First-principles data

- bixbyite In2O3 (Ia-3), C on O's site next to F on O's site: HSE06 hybrid DFT ε(3+/+) − E$_v$ 2.41 eV, E$_c$ − ε(3+/+) 0.19 eV, ε(+/−) − E$_v$ 2.53 eV, E$_c$ − ε(+/−) 0.08 eV
- (111)-oriented pentlandite-type Co$_8$RhS$_8$ surface, top layer Rh, then Co and, on the other side, top layer Co, then 4 S: r2SCAN meta-GGA average surface energy 1.16 J m⁻², isotropic part of the mean tensile surface stress -1.2 N/m
- tetragonal SrZnAsF (P4/nmm), zinc-site cobalt (CoZn), at the defect's most favorable μ limit: r2SCAN with HSE06 band edges formation energy ΔE$_f$ with the Fermi level at the center of the bandgap 0.38 eV
- Ca5Ge3O11 (P-1), O vacancy, site 2i at 0.29 0.99 0.1: r2SCAN with HSE06 band edges (remark: further charges may be stable) ZPL of the conduction-band-to-defect transition (initial charge state +1) 2.65 eV, relaxation energy E$_{rel}$ (electron capture, initial charge +1) 1.29 eV, mean phonon energy ħω for electron capture at q = +1 55 meV, lower bound on the HR factor for electron capture at charge +1 23.6, classical energy barrier to non-radiative electron capture by the defect in charge state +1 0.36 eV, photoluminescence peak energy for radiative recombination of a conduction-band electron with the defect in charge state +1 1.36 eV
- tetragonal Ca$_2$GeSiN$_4$ (I$\bar{4}$), calcium antisite on the germanium site (CaGe): r2SCAN with HSE06 band edges ε(−/2−) − E$_v$ 2.02 eV, E$_c$ − ε(−/2−) 2.99 eV
- (100)-oriented orthorhombic CaPdSn$_2$ surface (Cmcm), top layer CaPdSn$_2$, then CaPdSn$_2$: r2SCAN meta-GGA outward relaxation of surface Ca atoms relative to the slab center -0.04 Å, outward relaxation of surface Pd atoms relative to the slab center -0.21 Å, outward relaxation of surface Sn atoms relative to the slab center 0.16 Å
- MgGeO$_3$ ilmenite, magnesium-site aluminum (AlMg), at the defect's most favorable μ limit: r2SCAN with HSE06 band edges (remark: further charges may be stable) formation energy at the VBM for charge state +1 -2.96 eV, formation energy at the VBM for charge state -1 8.74 eV
- hexagonal Ca$_2$CuZn$_2$P$_3$ (P6$_3$/mmc): r2SCAN meta-GGA convex hull distance ΔE$_{hull}$ 0.0 meV atom⁻¹, cohesive energy E$_c$ 3.55 eV atom⁻¹, theoretical density 4.07 g/cm3